Compound  Symmetry  System  Theory  Remark  Surface energy σ [J/m2]
Au6Ag2In(010)  C2/m, no. 12  6.3 Å thick  DFT (PBEsol)  -  1.07
Ca3MgAg2  P4/mmm  (101) surface, 10.4 Å film  vdW-DF-cx  doubtful: it includes the strain energy of another functional's geometry  1.04
Sn4Bi2P(10-11)  R-3m, no. 166  3.7 Å thick  r²SCAN+rVV10  doubtful: it includes the strain energy of another functional's geometry  0.60
Ta10Ge7(10-10)  P-31m, no. 162  13.4 Å thick  r²SCAN-L  doubtful: it includes the strain energy of another functional's geometry  1.73
Ti3Zn2N(001)  P4_132, no. 213  5.1 Å thick  DFT (LDA)  doubtful: it includes the strain energy of another functional's geometry  2.54
FrCrSe2(11-20)  R3m, no. 160  7.7 Å thick  revTPSS  doubtful: it includes the strain energy of another functional's geometry  0.24
AgGe2As3(010)  Cc, no. 9  12.2 Å thick  r²SCAN+D3(BJ)-ATM+SOC  doubtful: it includes the strain energy of another functional's geometry  0.69
In2Ge(110)  Fm-3m, no. 225  11.9 Å thick  DFT (r2SCAN)  -  0.40
Hf3RhCo2  Cmmm  (100) surface, 9.0 Å film  DFT (PBEsol)  -  1.73
Pb4SnSe2Te3  I4mm  (100) surface, 6.7 Å film  WC  doubtful: it includes the strain energy of another functional's geometry  0.51
PtNiF2(11-20)  R-3m, no. 166  7.0 Å thick  DFT (PBEsol)  -  0.83
YTi2Co2(100)  I4/mmm, no. 139  4.1 Å thick  BEEF-vdW  doubtful: it includes the strain energy of another functional's geometry  1.76
Ta2VRu5(100)  Pbam, no. 55  13.3 Å thick  BEEF-vdW  doubtful: it includes the strain energy of another functional's geometry  2.95
Co2Pt(100)  Pnma, no. 62  7.7 Å thick  hybrid DFT (HSE06)  doubtful: it includes the strain energy of another functional's geometry  2.00
Au6Ag5Cu(001)  Immm, no. 71  18.2 Å thick  DFT (LDA)  doubtful: it includes the strain energy of another functional's geometry  1.55
La5CS4  I4/m  (110) surface, 6.4 Å film  DFT (PBEsol)  -  0.89